Calculated properties

crystal  space group  case  functional  remark  result
SiO2(101) (α-cristobalite, 4.9 single silanols/nm²)  -  band of the rock of CH2 bonded to C and N (mixed with the rock of CH3 bonded to C; 2 modes per cell) at the reacting site after the step O-H* + SiMe3(NEt2) → O-SiMe2(NEt2)* + CH4, lateral cell size 1.6 nm²  r²SCAN+rVV10  not checked against measurements; the product may have lower forms  infrared band strength per cell for out-of-plane polarisation 0.2 km/mol
pristine Au(111)  -  band of the antisymmetric deformation of CH3 bonded to N (4 modes per cell) at the reacting site after the step SiMe3(NMe2) → SiMe3* + NMe2*, lateral cell size 1.2 nm²  r²SCAN+rVV10  such values missed their lab check in r2SCAN+rVV10; the real surface's full reconstruction is left out; the product may have lower forms  harmonic vibrational frequency (intensity-weighted average) 1463 1/cm; harmonic freq. (deuterated, H → D) 1056 1/cm
monoclinic ZnGaInO4  P2/m, no. 10  Re replacing Ga (Re(Ga)), Ga and Zn ordered in rows, charge +1, spin 3/2, about C1 symmetry, nucleus: Re with 5 O at 1.92 to 2.09 Å, part of the defect and with the most spin  hybrid DFT (HSE06)  transition-metal guests' couplings missed their lab check; the orbital term is left out, and may be large  anisotropic ¹⁸⁷Re hyperfine constant b (A∥ = a + 2b) -23.2 MHz
1L-GaS on polar 1L-CuBiP2S6  -  √3×√3/1×1 supercell, twist angle 30°, polar layer strained to match, its polarization pointing toward GaS, which is on its Cu side  optB86b-vdW  not checked against measurements  energy of the valence band top measured from the vacuum level above -5.980 eV; E_C − E_vac,top -3.952 eV
hexagonal MoC  P-6m2, no. 187  Au diffusing by the vacancy mechanism, substituting for C, as a complex with a vacant C site  RPBE on r²SCAN geometries  the same calculation in r2SCAN missed its lab check; an upper bound  Q at fixed vacancy concentration 2.05 eV
Si(100)-(2×1), with one Br on each dimer atom  -  one impact of a neutral 75 eV Ar atom, incident along the normal, aimed at a point 0.1 Å from the middle of the widest gap between the top atoms, on a line that passes 1.90 Å from Si 1.2 Å below the top and 0.15 Å from Si 2.5 Å below the top, slab at 0 K  PBEsol molecular dynamics  not checked against measurements; one trajectory, not a mean  largest depth attained by Ar along the inward normal from the uppermost host atom (negative above it) 4.26 angstrom; max. target-atom recoil energy 62.31 eV
vacant O site near the boundary between non-crystalline Al2O3 and non-crystalline SiO2  -  d_int = 0.5 Å (in a-SiO2, from interface #1)  TASK  one site in one model; a metastable level in HSE06; the same calculation in HSE06 missed its lab check  +1/0 trap level above the valence band edge of amorphous Al2O3 0.91 eV
interstitial H near the interface of amorphous La2O3 on amorphous SiO2  -  3.0 Å into the amorphous La2O3 from interface 2, bonded to 1 La + 1 O at charge +1, bonded to 3 La at charge -1  hybrid DFT (HSE06)  one site in one model; its depth differs with its charge; this method missed its lab check; includes rebonding  mass-weighted distortion ΔQ (+1/-1) 12.2 amu^½ Å
amorphous InGaZnO_x (In/Ga/Zn molar ratio 2/1/3)  -  Zn atom (neighbours O at 1.92, 1.93 and 2.04 Å; H at 1.69 Å; nearest metal In at 2.76 Å; 1.69 Å from the defect) at an O vacancy holding one H (charge +1; as H on metal; the missing O was bonded to 1 In, 1 Ga and 1 Zn; nearest metals Zn at 1.9 Å, In at 2.2 Å, In at 3.0 Å, Zn at 3.1 Å and Zn at 3.1 Å)  HSE06 on r²SCAN geometries  such values missed their lab check; a learned potential made the glass; includes a lasting rearrangement of the glass  ⁶⁷Zn quadrupole coupling constant (C_Q) 16.0 MHz; quadrupole asymmetry parameter η 0.71
cubic BP  F-43m, no. 216  cleavage along the (111) plane, cleavage plane with 1.96 Å layer spacing, B termination opposite P termination, 3.21 × 5.55 Å reconstructed surface cell  HSE06 on r²SCAN geometries  not checked against measurements; may be of another magnetic state; may depend on the slab's thickness  relaxed cleavage energy (sum over both faces, most stable structure found in r2SCAN) 5.07 J/m²
elementary step Si3H8* → SiH3SiHSiH3* + H* on CoSi(100) (Co/Si termination, Si precoverage 13.7 nm⁻²)  -  simulation cell of 1.17 nm² in the surface plane  RPBE//rev-vdW-DF2  it binds differently on the clean surface; the clean surface's value is doubtful  TS energy shift, covered minus clean surface, gas-referenced 2.63 eV
gaseous InEt2  -  name: diethylindium  binary-encounter-Bethe (BEB) theory on G0W0 levels//ωB97X-D3(BJ)  not checked against measurements  Maxwell-averaged electron ionisation rate coefficient ⟨σv⟩ at T_e = 2 eV 1.1e-15 m³/s; Maxwell-averaged electron ionisation rate coefficient ⟨σv⟩ at T_e = 3 eV 6e-15 m³/s; Maxwell-averaged electron ionisation rate coefficient ⟨σv⟩ at T_e = 5 eV 3e-14 m³/s; Maxwell-averaged electron ionisation rate coefficient ⟨σv⟩ at T_e = 10 eV 1.4e-13 m³/s
reaction Ni(Me-amd)2* → Ni(Me-amd)* + Me-amd* on Al/Ni-terminated NiAl(110) precovered with 4.9 CN per nm²  -  1.64 nm² cell, Me-amd: N,N'-dimethylacetamidinate  rev-vdW-DF2  this method puts whole depositions too far uphill  Δ_rE for separately adsorbed species -1.03 eV
P-substituted zinc blende GaN (2.08% of anion sites)  -  unstrained Ga48PN47 supercell  r²SCAN+rVV10  not checked against measurements  cell length a 4.509 angstrom
bilayer of MoSiGeN4 (N-Si-N-Mo-N-Ge-N from the bottom) on WSi2N4 midway between AbBcBbA BaAcAaB and AbBcBbA CbBaBbC stacking  -  stacking order: bottom → top, anions: uppercase, in-plane lattices: strained to match  HSE06-D3(BJ) on r²SCAN+rVV10 geometries  not checked against measurements  electrostatic potential step Δφ across the slab (vacuum above minus below) -584.4 mV
beta-Si3N4  P63/m, no. 176  Al replacing Si paired with Mg replacing Si (Al(Si)–Mg(Si)), charge 0, spin 1/2, about C1 symmetry, nucleus: Al with 4 N at 1.79 to 1.96 Å, part of the defect, 4.65 Å from the atom with the most spin  r²SCAN on HSE06 geometries  the isotropic part lacks core polarization  isotropic ²⁷Al HFCC -1.38 MHz; ²⁷Al anisotropic hyperfine constant b (A∥ = a + 2b) 0.15 MHz
cubic Mo3Si  Pm-3n, no. 223  isolated 0.92 nm thick (100) slab, 7-layer slab, Mo/Si-terminated on both sides  PBEsol + non-self-consistent spin-orbit coupling on rescaled r²SCAN geometries  -  density of states at the Fermi level 0.713 states/(eV atom)
Ge diffusion along the coincidence interface of Rh(111) with O-terminated α-quartz SiO2(0001)  -  13:4 surface unit cells, twist angle 13.9°, in-plane strain in SiO2 of -1.5% and -1.5%  RPBE  the same calculation in r2SCAN missed its lab check; an idealized interface  substitutional Ge energy relative to the most stable Ge site there 0.00 eV; ΔE(Ge_Rh–V_Rh) vs. the lowest-energy Ge configuration there 0.06 eV
amorphous InGaZnO_x (In/Ga/Zn molar ratio 1/4/1)  -  O atom (of a hydroxyl; neighbours Ga at 1.94 Å (which has 5 O), In at 2.09 Å (5 O); H at 0.987 Å; 0.99 Å from the defect) at interstitial H (charge +1; as a hydroxyl; nearest metals Ga at 2.4 Å, Ga at 2.6 Å, In at 2.6 Å, Ga at 2.8 Å and Ga at 2.9 Å)  r²SCAN with a full core hole  such values missed their lab check; a learned potential made the glass; includes a lasting rearrangement of the glass  O K-edge absorption onset shift relative to the same atom without the defect 1.43 eV; O K-edge XAS centroid shift vs. the same atom in the defect-free structure 1.41 eV
initially clean Mo(100) surface with F at a coverage of 5.1 × 10¹⁴ cm⁻²  -  recoil ejection of F from the surface, outward normal impulse on an outermost fluorine atom bound to the surface via 2 molybdenum neighbors, 0.79 nm² simulation cell at 0 K  r²SCAN molecular dynamics  this method missed its lab check on differences between elements' cohesive energies; the fragment may still share charge with the slab where its flight was stopped; r2SCAN probably overstates the slab's magnetism; from the kinematics of one elastic head-on hit from behind, so not a sputtering threshold  E_min for He ions to deliver the threshold recoil 10.1 eV; E_min for Ne ions to deliver the threshold recoil 5.83 eV; E_min for Ar ions to deliver the threshold recoil 6.67 eV; E_min for Kr ions to deliver the threshold recoil 9.67 eV; E_min for Xe ions to deliver the threshold recoil 13.2 eV; knock-on threshold (incident electron energy) 48.2 keV
Ge(111) surface with each topmost Ge atom bonded to one H atom  -  etch step (*Ge)GeBr3 + HCl(g) → *GeH + GeBr3Cl(g) (HCl breaking the last Ge-Ge back bond), periodic slab with a lateral area of 1.25 nm²  RPBE//r²SCAN+rVV10  r2SCAN+rVV10 missed its lab check on barriers; a barrierless path may exist  ΔE‡ relative to the adsorbed reactants 2.25 eV; saddle-point energy relative to the separated-reactant asymptote 2.31 eV; ΔE‡_rev (adsorbed products → TS) 2.29 eV; overall E_a (max. rise from any state to a later one, incl. desorption) 2.31 eV
Al(C2H5)3 adsorbed on Al-terminated θ-CuAl2(001) precovered with 2.2 Me-amd per nm²  -  1.83 nm² cell, Me-amd: N,N'-dimethylacetamidinate  optB88-vdW//rev-vdW-DF2  the same calculation in rev-vdW-DF2 missed its lab check on clean surfaces; the surface itself rearranges; the layer has a lower arrangement that the search missed  E_ads (negative if bound) -1.53 eV
uncovered, distorted (100) face of TaN in its cubic phase  -  C atom (bonded to H and 3 F) of intact adsorbed CHF3, 0.65 nm⁻² coverage  r²SCAN on r²SCAN+rVV10 geometries  the thin slab distorts; the surface is metastable, as it has a lower form  ground-state q_Bader(C) 1.80 e; atoms-in-molecules (AIM) charge on C with the core vacancy present and its charge counted 0.73 e; Bader electrons gained by the adsorbate upon core-hole creation (overestimates the charge transfer) 0.70
amorphous Si2N2O with 1.7 NH2, 3.4 OH and 3.4 NH per nm²  -  etch step (*N)(*O)2Si(OH) + H2O(g) → (*N)(*O)Si(OH)2 + *OH (H2O breaking the Si-O back bond), at the Si that starts bonded to O at 1.62, O at 1.63, O at 1.63 and N at 1.71 Å, whose 1.63 Å bond breaks, 1.18 nm² cell  HSE06-D3(BJ)//r²SCAN+rVV10  not checked against measurements; its edge-sharing tetrahedra may be unusually reactive; one patch of a glass that a learned potential made; one site of one small amorphous model; the surface is metastable, as it has a lower form  ΔE (separated reactants → product) 0.41 eV